Simulation summary

- C22H28I2N4O2PtS2 (P-1): r2SCAN+rVV10 V/N 11 A^3/atom